Computed values

Crystal & System & Method & Remark & Difference in gas-referenced transition-state energy between the covered and clean surfaces (covered − clean) [eV] \\
\hline
the reaction AlH(CH3)2* → AlH(CH3)* + CH3* on Al/Ni-terminated NiAl(110) precovered with 3.0 (EtCp) per nm² & 1.64 nm² cell & optB88-vdW//rev-vdW-DF2 & the same calculation in rev-vdW-DF2 missed its lab check on clean surfaces' barriers; the saddle has no imaginary mode on a rigid slab; the clean surface's cell may differ in width & 0.59 \\
the reaction SiHCl3* → SiHCl2* + Cl* on Ni/Si-terminated NiSi(111) precovered with 7.8 Ni per nm² & 1.16 nm² cell & optB88-vdW//rev-vdW-DF2 & the same calculation in rev-vdW-DF2 missed its lab check on clean surfaces' barriers; the clean surface was searched harder than the layer; only an estimate, as no saddle converged; it binds differently on the clean surface & -1.64 \\
the reaction cyclo[C(CC)CHCHCHCH]* → CHCHCHCHCCC* on Mo(110) precovered with 10.7 O per nm² & 1.12 nm² cell & rev-vdW-DF2 & this method missed its lab check on clean surfaces' barriers; the layer has a lower arrangement that the search missed; the barrier may be far too high, as the path may not begin at the reactant's lowest pose; the layer rearranges into a higher form than its reference, and a lower one may exist & 2.88 \\
reaction Rh(cod)(Cp)* → Rh(Cp)* + cod* on Rh(111) precovered with 10.2 H per nm² & 1.57 nm² cell, cod: 1,5-cyclooctadiene & RPBE//rev-vdW-DF2 & DFT didn't follow the whole path; the clean surface's value is doubtful & 0.16 \\
reaction Ir(MeCp)(cod)* → Ir(cyclo[C(CH2)CHCHCHCH])(cod)* + H* on Ir(211) precovered with 5.5 H per nm² & 1.82 nm² cell, cod: 1,5-cyclooctadiene & RPBE//rev-vdW-DF2 & the barrier may be far too high, as the path may not begin at the reactant's lowest pose; it binds differently on the clean surface & 1.81 \\
Cl transfer to the surface (SiH3Cl* → SiH3* + Cl*) on the Si-terminated (112) slab of tetragonal MoSi2 with a preadsorbed I layer of 5.6 atoms nm⁻² & slab area 1.24 × 10⁻¹⁴ cm² per cell & optB88-vdW//rev-vdW-DF2 & the same calculation in rev-vdW-DF2 missed its lab check on clean surfaces' barriers; the barrier may be too high, as the path starts above the reactants' lowest state; the surface itself rearranges; the layer rearranges into a higher form than its reference, and a lower one may exist; the search may have missed a lower arrangement of the layer; it binds differently on the clean surface & 1.23 \\
reaction Sc(Me-amd)Cp2* → ScCp2* + Me-amd* on Al/Sc-terminated Al3Sc(111) precovered with 2.5 CH3CH(CH2)CH3 per nm² & 2.03 nm² cell, Me-amd: N,N'-dimethylacetamidinate & optB88-vdW//rev-vdW-DF2 & the same calculation in rev-vdW-DF2 missed its lab check on clean surfaces' barriers; the barrier may be far too high, as the path may not begin at the reactant's lowest pose; the clean surface's value is doubtful; it binds differently on the clean surface & 1.89 \\
the reaction HCN* → CH* + N* on Si-terminated NbSi2(10-12) precovered with 3.9 Si per nm² & 1.53 nm² cell & RPBE//rev-vdW-DF2 & the search may have missed a lower arrangement of the layer; the clean surface was searched harder than the layer & 0.81 \\